When FeGa3O6 (P-6m2, #187) is calculated with r2SCAN+rVV10, the maximum local magnetic moment is 3.50 μ_B and the lowest energy among non-FM spin configurations, referenced to FM is -453 meV per magnetic atom. When ScVO(PO4) (C2/c, #15) is calculated with r2SCAN+U, the maximum local magnetic moment is 2.19 μ_B, the spontaneous magnetization is 0.00 T and the lowest energy among non-FM spin configurations, referenced to FM is -38 meV per magnetic atom.